DFT results

With PET-OMat-S (machine-learned potential), we obtain for the hafnium zirconium nickel antimonide Hf2ZrNi4Sb4 in I-42m, no. 121 a B_0 of 105 GPa.

With DFT (PBEsol), we obtain for AlPS4 in I-4 a B_0 of 24 GPa.

Calculations on the Pt-Ag-Cu compound PtAg2Cu3 in P-6m2, no. 187 with EAM (force field) yield a B_0 of 110 GPa.

With MACE-MPA-0 (machine-learned potential), we obtain for ordered InP0.4As0.6 in I-4m2, no. 119 a B_0 of 59 GPa.

Calculations on MgRh5 in P-62m with SevenNet-l3i5 (machine-learned potential) yield a B_0 of 195 GPa.

Calculations on the W-Ni-Zn compound WNi3Zn2 in P4/mmm, no. 123 with HSE06 hybrid DFT yield a B_0 of 185 GPa.

Calculations on the titanium gallium nitride Ti2GaN in R-3m, no. 166 with PET-OMat-S (machine-learned potential) yield a B_0 of 142 GPa. Experimentally, Ti2GaN (hexagonal) has a bulk modulus of 189 GPa (from compression to about 50 GPa).

Calculations on O6Si2Ti in C2, no. 5 with r2SCAN meta-GGA yield a B_0 of 22 GPa.

Calculations on the Sc-Ru-Co compound Sc2RuCo in P4/mmm, no. 123 with HSE06 hybrid DFT yield a B_0 of 141 GPa.

Calculations on the Ta-Mo-W compound Ta3MoW4 in Cmmm, no. 65 with PET-MAD-S 1.6 (machine-learned potential) yield a B_0 of 192 GPa.

Calculations on BaAuSi in P63/mmc with PET-OMat-S (machine-learned potential) yield a B_0 of 53 GPa.

With EAM (force field), we obtain for the Ta-Fe-Co compound Ta4FeCo in I422, no. 97 a B_0 of 156 GPa.

Calculations on the potassium cadmium fluoride K2CdF6 in Fm-3m, no. 225 with DFT-LDA yield a B_0 of 41 GPa.

Calculations on the Sr-Ta-Ir compound SrTaIr in P4/nmm, no. 129 with PET-OMAD-S (machine-learned potential) yield a B_0 of 65 GPa.

Calculations on BaScMg in Imma with PET-MAD-S 1.6 (machine-learned potential) yield a B_0 of 22 GPa.

Calculations on the Pd-Cu-Ni-In compound Pd3CuNi2In6 in R-3, no. 148 with SevenNet-l3i5 (machine-learned potential) yield a B_0 of 88 GPa.